gas-phase reaction InCpMe2 → InMe2 + Cp | a collision-limit estimate on PBE0-D3(BJ) (remark: not checked against measurements) | log10 of an upper bound on the high-pressure rate constant in s⁻¹ (200 °C) -7.7 | log10 of an upper bound on the high-pressure rate constant in s⁻¹ (300 °C) -2.9 | log10 of an upper bound on the high-pressure rate constant in s⁻¹ (400 °C) 0.4
the gas-phase reaction ZrEtCl3 → ZrEtCl2 + Cl | a collision-limit estimate on ωB97M(2)//PBE0-D3(BJ) (remark: not checked against measurements) | log10 of an upper bound on the high-pressure rate constant in s⁻¹ (200 °C) -37.8 | log10 of an upper bound on the high-pressure rate constant in s⁻¹ (300 °C) -28.3 | log10 of an upper bound on the high-pressure rate constant in s⁻¹ (400 °C) -21.6
gas-phase reaction SiMe3(SiH3) → SiMe3 + SiH3 | a collision-limit estimate on PBE0-D3(BJ) (remark: not checked against measurements) | log10 of an upper bound on the high-pressure rate constant in s⁻¹ (200 °C) -16.5 | log10 of an upper bound on the high-pressure rate constant in s⁻¹ (300 °C) -10.5 | log10 of an upper bound on the high-pressure rate constant in s⁻¹ (400 °C) -6.2
gas-phase reaction [MoOF4]2 → 2 MoOF4 | a collision-limit estimate on r2SCAN-D4//PBE0-D3(BJ) (remark: not checked against measurements) | log10 of an upper bound on the high-pressure rate constant in s⁻¹ (200 °C) 12.4
gas-phase reaction WCl4(NH2)2 → WCl4(NH2) + NH2 | a collision-limit estimate on PBE0-D3(BJ) (remark: not checked against measurements) | log10 of an upper bound on the high-pressure rate constant in s⁻¹ (200 °C) -3.1 | log10 of an upper bound on the high-pressure rate constant in s⁻¹ (300 °C) 0.8 | log10 of an upper bound on the high-pressure rate constant in s⁻¹ (400 °C) 3.5
gas-phase reaction SiMe3(CH2tBu) → SiMe3 + CH2tBu | a collision-limit estimate on PBE0-D3(BJ) (remark: not checked against measurements) | log10 of an upper bound on the high-pressure rate constant in s⁻¹ (200 °C) -18.3 | log10 of an upper bound on the high-pressure rate constant in s⁻¹ (300 °C) -11.6 | log10 of an upper bound on the high-pressure rate constant in s⁻¹ (400 °C) -6.8
gas-phase reaction InCl2(OSiH3) → InCl(OSiH3) + Cl | a collision-limit estimate on PBE0-D3(BJ) (remark: not checked against measurements) | log10 of an upper bound on the high-pressure rate constant in s⁻¹ (200 °C) -22.1 | log10 of an upper bound on the high-pressure rate constant in s⁻¹ (300 °C) -15.3 | log10 of an upper bound on the high-pressure rate constant in s⁻¹ (400 °C) -10.5
gas-phase reaction ZnH(SiMe3) → ZnH + SiMe3 | a collision-limit estimate on ωB97M-V//PBE0-D3(BJ) (remark: not checked against measurements) | log10 of an upper bound on the high-pressure rate constant in s⁻¹ (200 °C) -13.6 | log10 of an upper bound on the high-pressure rate constant in s⁻¹ (300 °C) -8.2 | log10 of an upper bound on the high-pressure rate constant in s⁻¹ (400 °C) -4.4
gas-phase reaction AsCl2(OEt) → AsCl2 + OEt | a collision-limit estimate on PBE0-D3(BJ) (remark: not checked against measurements) | log10 of an upper bound on the high-pressure rate constant in s⁻¹ (200 °C) -12.4 | log10 of an upper bound on the high-pressure rate constant in s⁻¹ (300 °C) -6.8 | log10 of an upper bound on the high-pressure rate constant in s⁻¹ (400 °C) -2.8
gas-phase reaction [AlEtCl2]2 → 2 AlEtCl2 | a collision-limit estimate on ωB97M-V//PBE0-D3(BJ) (remark: not checked against measurements) | log10 of an upper bound on the high-pressure rate constant in s⁻¹ (200 °C) 5.4 | log10 of an upper bound on the high-pressure rate constant in s⁻¹ (300 °C) 7.9 | log10 of an upper bound on the high-pressure rate constant in s⁻¹ (400 °C) 9.7
gas-phase reaction PbF → Pb + F | a collision-limit estimate on r2SCAN-D4//PBE0-D3(BJ) (remark: not checked against measurements; spin-orbit coupling is treated only roughly) | log10 of an upper bound on the high-pressure rate constant in s⁻¹ (200 °C) -29.4 | log10 of an upper bound on the high-pressure rate constant in s⁻¹ (300 °C) -21.7 | log10 of an upper bound on the high-pressure rate constant in s⁻¹ (400 °C) -16.4
the gas-phase reaction GeH2(NMe2)2 → GeH(NMe2)2 + H | a collision-limit estimate on ωB97M-V//PBE0-D3(BJ) (remark: not checked against measurements) | log10 of an upper bound on the high-pressure rate constant in s⁻¹ (200 °C) -19.8 | log10 of an upper bound on the high-pressure rate constant in s⁻¹ (300 °C) -13.3 | log10 of an upper bound on the high-pressure rate constant in s⁻¹ (400 °C) -8.8
gas-phase reaction WCl3 → WCl2 + Cl | a collision-limit estimate on CCSD(T)//PBE0-D3(BJ) (remark: not checked against measurements; a ground state's spin is unsure) | log10 of an upper bound on the high-pressure rate constant in s⁻¹ (200 °C) -29.5 | log10 of an upper bound on the high-pressure rate constant in s⁻¹ (300 °C) -21.4 | log10 of an upper bound on the high-pressure rate constant in s⁻¹ (400 °C) -15.7
the gas-phase reaction PdCp(allyl) → Pd(allyl) + Cp | a collision-limit estimate on ωB97M(2)//PBE0-D3(BJ) (remark: not checked against measurements) | log10 of an upper bound on the high-pressure rate constant in s⁻¹ (200 °C) -17.8 | log10 of an upper bound on the high-pressure rate constant in s⁻¹ (300 °C) -11.1 | log10 of an upper bound on the high-pressure rate constant in s⁻¹ (400 °C) -6.4
gas-phase reaction Co(CO)2(NO)(PMe3) → Co(CO)2(NO) + PMe3 | a collision-limit estimate on ωB97M(2)//PBE0-D3(BJ) (remark: not checked against measurements; the functionals disagree widely; far from the other functionals) | log10 of an upper bound on the high-pressure rate constant in s⁻¹ (200 °C) -13.7 | log10 of an upper bound on the high-pressure rate constant in s⁻¹ (300 °C) -7.9 | log10 of an upper bound on the high-pressure rate constant in s⁻¹ (400 °C) -3.8
gas-phase reaction WF2 → WF + F | a collision-limit estimate on ωB97M-V//PBE0-D3(BJ) (remark: not checked against measurements; spin-orbit coupling is treated only roughly; a ground state's spin is unsure) | log10 of an upper bound on the high-pressure rate constant in s⁻¹ (200 °C) -49.8 | log10 of an upper bound on the high-pressure rate constant in s⁻¹ (300 °C) -38.0 | log10 of an upper bound on the high-pressure rate constant in s⁻¹ (400 °C) -29.7
gas-phase reaction HfCl4(OMe2) → HfCl4 + Me2O | a collision-limit estimate on ωB97M-V//PBE0-D3(BJ) (remark: not checked against measurements) | log10 of an upper bound on the high-pressure rate constant in s⁻¹ (200 °C) 9.5 | log10 of an upper bound on the high-pressure rate constant in s⁻¹ (300 °C) 10.9 | log10 of an upper bound on the high-pressure rate constant in s⁻¹ (400 °C) 11.8
gas-phase reaction Ge(NMe2)(OH)3 → Ge(OH)3 + NMe2 | a collision-limit estimate on ωB97M-V//PBE0-D3(BJ) (remark: not checked against measurements) | log10 of an upper bound on the high-pressure rate constant in s⁻¹ (200 °C) -14.7 | log10 of an upper bound on the high-pressure rate constant in s⁻¹ (300 °C) -8.7 | log10 of an upper bound on the high-pressure rate constant in s⁻¹ (400 °C) -4.5
the gas-phase reaction RhCl(CO)2 → RhCl(CO) + CO | a collision-limit estimate on PBE0-D3(BJ) (remark: not checked against measurements; spin-orbit coupling is treated only roughly) | log10 of an upper bound on the high-pressure rate constant in s⁻¹ (200 °C) -4.3 | log10 of an upper bound on the high-pressure rate constant in s⁻¹ (300 °C) -0.6 | log10 of an upper bound on the high-pressure rate constant in s⁻¹ (400 °C) 2.0
gas-phase reaction AsH2(CF3) → AsH2 + CF3 | a collision-limit estimate on r2SCAN-D4//PBE0-D3(BJ) (remark: not checked against measurements) | log10 of an upper bound on the high-pressure rate constant in s⁻¹ (200 °C) -8.9 | log10 of an upper bound on the high-pressure rate constant in s⁻¹ (300 °C) -4.2 | log10 of an upper bound on the high-pressure rate constant in s⁻¹ (400 °C) -1.0
gas-phase reaction BiH2(CF3) → BiH2 + CF3 | a collision-limit estimate on ωB97M(2)//PBE0-D3(BJ) (remark: not checked against measurements) | log10 of an upper bound on the high-pressure rate constant in s⁻¹ (200 °C) -4.8 | log10 of an upper bound on the high-pressure rate constant in s⁻¹ (300 °C) -0.9 | log10 of an upper bound on the high-pressure rate constant in s⁻¹ (400 °C) 1.8
gas-phase reaction [ZnCl(OMe)]2 → 2 ZnCl(OMe) | a collision-limit estimate on CCSD(T)//PBE0-D3(BJ) (remark: not checked against measurements) | log10 of an upper bound on the high-pressure rate constant in s⁻¹ (200 °C) -4.3 | log10 of an upper bound on the high-pressure rate constant in s⁻¹ (300 °C) -0.2 | log10 of an upper bound on the high-pressure rate constant in s⁻¹ (400 °C) 2.6
the gas-phase reaction LaCp2(OEt) → LaCp2 + OEt | a collision-limit estimate on CCSD(T)//PBE0-D3(BJ) (remark: not checked against measurements; a large T1 diagnostic) | log10 of an upper bound on the high-pressure rate constant in s⁻¹ (200 °C) -34.8 | log10 of an upper bound on the high-pressure rate constant in s⁻¹ (300 °C) -25.5 | log10 of an upper bound on the high-pressure rate constant in s⁻¹ (400 °C) -19.0
the gas-phase reaction ZrCp2Br2 → ZrCp2Br + Br | a collision-limit estimate on r2SCAN-D4//PBE0-D3(BJ) (remark: not checked against measurements) | log10 of an upper bound on the high-pressure rate constant in s⁻¹ (200 °C) -22.4 | log10 of an upper bound on the high-pressure rate constant in s⁻¹ (300 °C) -15.5 | log10 of an upper bound on the high-pressure rate constant in s⁻¹ (400 °C) -10.6
the gas-phase reaction ZrCl4(NMe3) → ZrCl4 + NMe3 | a collision-limit estimate on r2SCAN-D4//PBE0-D3(BJ) (remark: not checked against measurements) | log10 of an upper bound on the high-pressure rate constant in s⁻¹ (200 °C) 8.7 | log10 of an upper bound on the high-pressure rate constant in s⁻¹ (300 °C) 10.4 | log10 of an upper bound on the high-pressure rate constant in s⁻¹ (400 °C) 11.5
gas-phase reaction GaCpMe2 → GaCpMe + Me | a collision-limit estimate on ωB97M(2)//PBE0-D3(BJ) (remark: not checked against measurements) | log10 of an upper bound on the high-pressure rate constant in s⁻¹ (200 °C) -15.7 | log10 of an upper bound on the high-pressure rate constant in s⁻¹ (300 °C) -9.8 | log10 of an upper bound on the high-pressure rate constant in s⁻¹ (400 °C) -5.6
gas-phase reaction RhCp(C2H4)(CO) → RhCp(CO) + C2H4 | a collision-limit estimate on ωB97M-V//PBE0-D3(BJ) (remark: not checked against measurements; a ground state's spin is unsure) | log10 of an upper bound on the high-pressure rate constant in s⁻¹ (200 °C) -2.0 | log10 of an upper bound on the high-pressure rate constant in s⁻¹ (300 °C) 1.6 | log10 of an upper bound on the high-pressure rate constant in s⁻¹ (400 °C) 4.1
gas-phase reaction SiF3(OH) → SiF2(OH) + F | a collision-limit estimate on r2SCAN-D4//PBE0-D3(BJ) (remark: not checked against measurements) | log10 of an upper bound on the high-pressure rate constant in s⁻¹ (200 °C) -55.5 | log10 of an upper bound on the high-pressure rate constant in s⁻¹ (300 °C) -42.7 | log10 of an upper bound on the high-pressure rate constant in s⁻¹ (400 °C) -33.7
the gas-phase reaction Ga(SH)3 → Ga(SH)2 + SH | a collision-limit estimate on ωB97M-V//PBE0-D3(BJ) (remark: not checked against measurements) | log10 of an upper bound on the high-pressure rate constant in s⁻¹ (200 °C) -19.1 | log10 of an upper bound on the high-pressure rate constant in s⁻¹ (300 °C) -12.6 | log10 of an upper bound on the high-pressure rate constant in s⁻¹ (400 °C) -8.1
the gas-phase reaction Hf(MeCp)2Me(OMe) → Hf(MeCp)Me(OMe) + MeCp | a collision-limit estimate on CCSD(T)//PBE0-D3(BJ) (remark: not checked against measurements) | log10 of an upper bound on the high-pressure rate constant in s⁻¹ (200 °C) -22.2 | log10 of an upper bound on the high-pressure rate constant in s⁻¹ (300 °C) -14.6 | log10 of an upper bound on the high-pressure rate constant in s⁻¹ (400 °C) -9.2
gas-phase reaction W(NtBu)2Br2 → W(NtBu)2Br + Br | a collision-limit estimate on ωB97M-V//PBE0-D3(BJ) (remark: not checked against measurements) | log10 of an upper bound on the high-pressure rate constant in s⁻¹ (200 °C) -22.0 | log10 of an upper bound on the high-pressure rate constant in s⁻¹ (300 °C) -15.0 | log10 of an upper bound on the high-pressure rate constant in s⁻¹ (400 °C) -10.1
gas-phase reaction WF5(NiPr2) → WF5 + NiPr2 | a collision-limit estimate on r2SCAN-D4//PBE0-D3(BJ) (remark: not checked against measurements) | log10 of an upper bound on the high-pressure rate constant in s⁻¹ (200 °C) -12.3 | log10 of an upper bound on the high-pressure rate constant in s⁻¹ (300 °C) -6.6 | log10 of an upper bound on the high-pressure rate constant in s⁻¹ (400 °C) -2.5